When the (110) surface of Pt2Ni3Al5 in P4/mmm (8.3 Å film) is calculated with HSE06, the average DOS within approximately ±0.2 eV of the Fermi level is 0.307 states/eV per atom. When cubic ZrPtNi4 in F-43m, #216 is calculated with r²SCAN, the volume per atom is 12.7 A^3/atom. When tetragonal Ti2Nb2MoNi in P4mm, #99 is calculated with vdW-DF-C09 (remark: doubtful: it includes the strain energy of another functional's geometry), the E_mix (ref. Ti4MoNi and Nb4MoNi, both P4/mmm) is -22.84 meV/atom. When orthorhombic Ru5PdGa6 (001) in Immm, #71 (19.1 Å thick) is calculated with PBEsol, the calculated band-gap energy is 0.00 eV. We ran r²SCAN on orthorhombic Fe3B4 (010) in Immm, #71 (7.4 Å thick) (remark: doubtful) and found that its electron work function is 5.26 eV. We ran PBEsol on tetragonal Y5CuTe4 in I4/m, #87 and found that its bulk modulus B is 65 GPa. When rhombohedral Ni2CuSn4 in R-3m, #166 is calculated with PBEsol, the C33 is 168.4 GPa, the C44 is 56.10 GPa, the polycrystalline Poisson's ratio ν (Hill average) is 0.302, the polycrystalline longitudinal sound velocity is 4.406 km/s, the vt (polycrystal) is 2.348 km/s and the Debye temperature from elastic constants is 296.0 K. When SrAs3 in C2/m is calculated with r²SCAN, the average DOS within approximately ±0.4 eV of the Fermi level is 0.088 states/eV per atom. We ran TASK on a neutral As vacancy (site 3 of 3) in Al6PAs5 in C222 (48-atom cell) and found that its calculated widest band gap in the vicinity of the Fermi level is 0.851 eV and its calculated energy gap between occupied and unoccupied states is 0.711 eV. We ran PBEsol on monoclinic Ga4Sb3As in Cm, #8 and found that its average DOS within approximately ±0.4 eV of the Fermi level is 0.055 states/eV per atom and its E_mix (ref. GaAs and GaSb, both P63mc) is 22.87 meV/atom. When rhombohedral Ta4Co3IrGe4 in R3m, #160 is calculated with r²SCAN (remark: doubtful: the average over energy may be far from the value at the Fermi level itself, and can even change the other way), the average DOS within approximately ±0.4 eV of the Fermi level is 0.429 states/eV per atom. When a neutral vacant Zr site (Va_Zr) in cubic HfZrAl4 in F-43m, #216 (24-atom supercell, elemental reference states) is calculated with PBEsol, the formation enthalpy is 3.20 eV. When orthorhombic Sn3SiGe4C8 in Fmm2, #42 is calculated with HSE06, the calculated band-gap energy is 2.20 eV. When orthorhombic Au3InSb2 in Cmcm, #63 is calculated with PET-OMat-S (machine-learned potential), the Debye temperature from elastic constants is 128.7 K. We ran r2SCAN+rVV10 on SrCa2Zn3 in P4/mmm and found that its formation enthalpy is -0.19 eV atom⁻¹. We ran r²SCAN on monoclinic K2AuBr5 in C2/m, #12 and found that its calculated band-gap energy is 0.94 eV. We ran r2SCAN+D3(BJ)-ATM on alpha-SrSiO3 (remark: doubtful: it includes the strain energy of another functional's geometry) and found that its formation enthalpy is -3.30 eV atom⁻¹. Experimentally, it has a formation enthalpy of -1633.9 kJ/mol (298 K). When neutral interstitial C (C_i) in orthorhombic Ca3Pd2Au in Cmmm, #65 (24-atom simulation cell) is calculated with r²SCAN, the average DOS within approximately ±0.4 eV of the Fermi level is 0.391 states/eV per atom. When tetragonal Ti4NiZn in P4/mmm, #123 is calculated with LDA (remark: doubtful: it includes the strain energy of another functional's geometry), the formation enthalpy is -0.23 eV atom⁻¹. When cubic LaScAgGa (110) in F-43m, #216 (7.6 Å thick) is calculated with HSE06, the average DOS within approximately ±0.2 eV of the Fermi level is 0.662 states/eV per atom. When Zn at the Al position (Zn_Al) in tetragonal Mg2AgAlTe4 in I-42m, #121 (site fraction 1/5) is calculated with r²SCAN, the calculated widest band gap in the vicinity of the Fermi level is 2.258 eV and the calculated energy gap between occupied and unoccupied states is 0.000 eV. When tetragonal SrRhGa3 (100) in I4mm, #107 (6.5 Å thick) is calculated with r²SCAN, the electron work function is 3.62 eV. We ran HSE06 on monoclinic Ba3Sr3S2Te2Se2 in P2/m, #10 and found that its calculated band-gap energy is 2.55 eV. We ran r2SCAN+rVV10 on a neutral vacant Se site (Va_Se) (site 2 of 3) in monoclinic Pb7S4Se3 in Cm, #8 (42-atom simulation cell) and found that its calculated widest band gap in the vicinity of the Fermi level is 0.388 eV and its calculated energy gap between occupied and unoccupied states is 0.388 eV.